{"formula": "stepped Si(001)-(2×1) with rebonded SB steps, H-terminated except at the reaction site", "case": "reaction GeCl2(g) → GeCl2* (addition to dangling bonds; the Ge atom bridges the two sites) at two neighbouring rebonded atoms at a step's foot (bare Si and bare Si), in-plane supercell area 4.73 nm²", "xc": "rev-vdW-DF2//r2SCAN+rVV10", "remark": "not checked against measurements; one of the step's bonds has already formed", "binding energy before reaction (negative if bound) [eV]": -2.53}